Simulation summary

MgZn4Se2Te3 (R3m), +2% uniaxial strain along [1-100]; TASK; calculated minimum direct energy gap: 1.864 eV
Y$_2$ScGaN$_4$ (No. 47); M06-SX; calculated minimum direct energy gap: 1.834 eV